| compound | method | energy barrier for the hop [eV] |
|---|---|---|
| B hop at the Si(001)-SiO₂ interface (model A, entry 6, path Si1+ → Si3+ → O, Si-Si = 2.38 Å, Si-O-Si = 134 deg, charge +1) | r²SCAN (VASP, relaxed, arrangements: 3, test path: True) | 1.22 |
| S migration along the Si⁰–Si²⁺–O path at the Si(001)/SiO₂ interface (model B, entry 45, Si–Si bond length 2.33 Å, Si–O–Si bond angle 149°) | r²SCAN (VASP, on a learned potential's structure) | 2.92 |
| P diffusion jump via Si⁰–Si³⁺–O at the SiO₂/Si(110) interface (model C, entry 40, d(Si–Si) = 2.34 Å, ∠Si–O–Si = 140°) | PET-MAD (a learned potential) | 2.02 |
| elementary diffusion step of As across the O–Ge–O unit, with Si(IV) replaced by Ge, at the SiO₂-on-Si(001) boundary (structural model A, around site 28, 148° and 148° Si–O–Si bridges) | HSE06 (VASP, on relaxed structures, arrangements: 3, test path: True) | 0.89 |
| Bi migrating along the Si⁰–Si³⁺–O path at the Si(001)/SiO₂ interface (model A, entry 1, Si–Si distance 2.39 Å, Si–O–Si angle 118°) under -1.8% strain | HSE06 (VASP, on a learned potential's structure, mesh: 2, spin orbit: False) | 1.14 |
| O migration along Si⁴⁺–O–Si⁴⁺ in a-SiO₂ (model A, across 1, ∠Si–O–Si = 119°) | HSE06 (VASP, on relaxed structures, arrangements: 3, test path: True) | 1.36 |
| H migration along P–Si⁴⁺–O (P substituting for O) in amorphous SiO₂ (model E, around site 31, Si–O–Si angles 120° and 120°) | HSE06 (VASP, on a learned potential's structure) | 2.51 |
| Si migration along O-Si⁴⁺-O at the Si(001)/SiO₂ interface under -0.8% strain (model A, around site 17, Si-O-Si angles 142° and 165°) | HSE06 (VASP, on a learned potential's structure, mesh: 2) | 1.22 |
| phosphorus migration at a rough Si(001)/SiO₂ interface via the Si²⁺–NH–Si⁴⁺ path, with NH substituted for O (across 6, ∠Si–O–Si = 132°) | HSE06 (VASP, on a learned potential's structure, mesh: 2) | 1.54 |
| Sb hopping along Si⁰-Si²⁺-O at a Si(110)/SiO2 interface, model A (entry 66: Si-Si 2.34 Å, Si-O-Si 151°) | r²SCAN (VASP, relaxed, arrangements: 3, test path: True) | 1.02 |
| F diffusion via the O–Si⁴⁺–O path in amorphous SiO₂ (q = -1, model E, site 33, ∠Si–O–Si = 121°, 164°) | HSE06 | 2.36 |
| Te jump between two O neighbors of Si⁴⁺ in Si(001)/SiO₂ interface model A (site 21, Si-O-Si bond angles of 144° and 139°) | HSE06 | 1.26 |
| Si hopping along NH(for O)-Si⁴⁺-O at a Si(001)/SiO2 interface, model A (around 28: Si-O-Si 148° and 148°) | HSE06 (VASP, on relaxed structures, arrangements: 3, test path: True) | 0.72 |
| S migrating via a Si⁴⁺-N-Si⁴⁺ linkage, with N on the O site, in model B of amorphous SiO₂ strained by -2.1% (across linkage 1, Si-O-Si 114°) | HSE06 (VASP, on a learned potential's structure) | 0.59 |
| O hopping along O-V(for Si³⁺)-CH2(for O) in amorphous SiO2 with an oxygen vacancy (around 110: Si-O-Si 148° and 155°) | HSE06 | 0.31 |
| Li hopping along O-Si⁴⁺-O at a Si(001)/SiO2 interface, model B (around 30: Si-O-Si 153° and 157°) with charge +1 | r²SCAN (CP2K, relaxed, cutoff ry: 1400, force limit: 0.02) | 0.26 |